Simulation summary

HSE06 gives C on N's site next to interstitial H in wurtzite AlN in P63mc (charge -1, spin 1/2, about Cs symmetry, nucleus: Al with 3 N at 1.90 to 1.91 Å and 1 C at 1.91 Å, 2.31 Å from the atom with the most spin, mean of 2 alike) (remark: this charge is never the stable one; the isotropic part lacks core polarization) a smallest-magnitude principal component of A(²⁷Al) of 19.1 MHz, an aluminum-27 A-tensor principal value ranked second by magnitude of 19.4 MHz and an aluminum-27 A-tensor principal value with the largest magnitude of 26.8 MHz.
HSE06 predicts that a N substitutional on O in α-Al<sub>2</sub>O<sub>3</sub> (charge +2, spin 1/2, about C1 symmetry, nucleus: Al with 5 O at 1.75 to 2.08 Å and 1 N at 2.06 Å, 2.06 Å from the atom with the most spin) (remark: the isotropic part lacks core polarization) has a smallest-magnitude principal component of A(²⁷Al) of -8.14 MHz, an aluminum-27 A-tensor principal value ranked second by magnitude of -13.2 MHz and an aluminum-27 A-tensor principal value with the largest magnitude of -13.7 MHz.